Calculated properties

formula; symmetry; system; theory; result
Pt2Co3Cu3; R-3m; 1 + 1 superlattice; DFT (PBEsol); atomic volume 12.1 Å3/atom
B2 PdCu; Pm-3m; -; MS2; near-Fermi-level density of states (DOS, window half-width ≈ 0.4 eV) 1.117 states/eV per atom